Calculated properties

r²SCAN predicts that the point defect Si_Al in D03 AlCu3 (1 of 8 replaced) has an electronic density of states near the Fermi level (within about 0.4 eV) of 0.264 states/eV per atom. HSE06 predicts that the neutral point defect V_Se (next to 1 Ga and 3 Mn) in GaMn4CuSe8 in I-4m2 (supercell of 28 atoms) has an electronic density of states near the Fermi level (within about 0.4 eV) of 0.278 states/eV per atom, a spin polarization near the Fermi level of 99.72 %, a net μ_spin per cell of 32 Bohr magnetons and a maximum local spin moment of 4.333 Bohr magnetons. r2SCAN+SOC gives the point defect Pb_Sb (site 2 of 3) in Pd3YBa2Sb4 in C222 (1 of 12 replaced) an electronic density of states near the Fermi level (within about 0.4 eV) of 0.376 states/eV per atom. r2SCAN+rVV10 predicts that Zn11MgY in P1 (dopants close together) has an electronic density of states near the Fermi level (within about 0.4 eV) of 0.223 states/eV per atom. HISS predicts that Co2HfSi2 in I4/mmm has an electronic density of states near the Fermi level (within about 0.4 eV) of 0.260 states/eV per atom. HSE06 predicts that the point defect Bi_Sb in Y2SbTe in P4/mmm (1 of 8 replaced) (remark: doubtful) has an electronic density of states near the Fermi level (within about 0.4 eV) of 0.307 states/eV per atom. PBEsol gives the point defect Pb_As in La2AsTe in R-3m (Pb doping level: 14.3%) an electronic density of states near the Fermi level (within about 0.4 eV) of 0.413 states/eV per atom. HSEsol predicts that ordered Ta0.8Nb0.2N in Cm has an electronic density of states near the Fermi level (within about 0.4 eV) of 0.028 states/eV per atom. r²SCAN gives the neutral point defect V_Rb (4-fold site) in PtRb3O4 in I4/mmm (supercell of 32 atoms) an electronic density of states near the Fermi level (within about 0.4 eV) of 0.981 states/eV per atom. r2SCAN+D3(BJ)+SOC predicts that the point defect Pt_Au (3-fold site) in Al2Au4Sr3 in C2/m (1 of 12 replaced) has an electronic density of states near the Fermi level (within about 0.4 eV) of 0.498 states/eV per atom. HSE06 gives the point defect As_Ge (next to 1 C) in ordered Ge2.5Si4.5C in Pmm2 (1 of 20 replaced) an electronic density of states near the Fermi level (within about 0.4 eV) of 0.081 states/eV per atom. vdW-DF gives the point defect Sn_Cu in CuO in P42/mmc (1 of 16 replaced) an electronic density of states near the Fermi level (within about 0.4 eV) of 0.572 states/eV per atom. r2SCAN+SOC predicts that the point defect Ta_Ti in ordered Hf0.5Ti0.5WSi2 in Pm (1 of 4 replaced) has an electronic density of states near the Fermi level (within about 0.4 eV) of 0.354 states/eV per atom. HSE06 gives the point defect Zr_Sc (site 2 of 2) in In3Sc4Mg in Pmma (1 of 16 replaced) an electronic density of states near the Fermi level (within about 0.4 eV) of 0.527 states/eV per atom. TM gives Al3Cu4PtCo2 in P3m1 an electronic density of states near the Fermi level (within about 0.4 eV) of 0.618 states/eV per atom, a spin polarization near the Fermi level of -35.90 % and a maximum local spin moment of 1.506 Bohr magnetons. HSE06 gives Co substituting for Al (6-fold site) in Nb6Al7 in R-3m (1 in 28) an electronic density of states near the Fermi level (within about 0.4 eV) of 0.435 states/eV per atom. r²SCAN gives the neutral point defect B_i in In3Rh2Ti3 in P-62m (supercell of 24 atoms) an electronic density of states near the Fermi level (within about 0.4 eV) of 0.624 states/eV per atom. HISS predicts that a neutral vanadium-on-silicon antisite (next to 2 Hf, 2 Si and 4 Ti) in VTi2HfSi8 in P1 (supercell of 36 atoms) has an electronic density of states near the Fermi level (within about 0.4 eV) of 0.231 states/eV per atom. PBEsol predicts that the point defect Cd_Pd in Au7Pd in Fm-3m (1 of 4 replaced) has an electronic density of states near the Fermi level (within about 0.4 eV) of 0.300 states/eV per atom. MS0 gives the neutral point defect V_W (next to 4 Nb, 2 Ta and 2 W) in W5Nb2Ta in I4/mmm (supercell of 32 atoms) an electronic density of states near the Fermi level (within about 0.4 eV) of 0.616 states/eV per atom. MVS gives the point defect Si_Ge in Co2MnGe in P4/mmm (Si doping level: 25%) an electronic density of states near the Fermi level (within about 0.4 eV) of 0.668 states/eV per atom, a spin polarization near the Fermi level of -16.23 %, a net μ_spin per cell of 21.29 Bohr magnetons and a maximum local spin moment of 3.302 Bohr magnetons. HSE03 gives Cu13Au3 in Amm2 an electronic density of states near the Fermi level (within about 0.4 eV) of 0.233 states/eV per atom. PBEsol gives the point defect Ga_Zn in Zn4NiRh2 in I4/mmm (1 of 16 replaced) an electronic density of states near the Fermi level (within about 0.4 eV) of 0.262 states/eV per atom. HSE06 predicts that GaCu2Ti in Fm-3m has an electronic density of states near the Fermi level (within about 0.4 eV) of 0.315 states/eV per atom.